DFT results

According to r2SCAN+rVV10, Ta14Te7Se19 (R3) has a volume per atom of 23.6 Å^3/atom.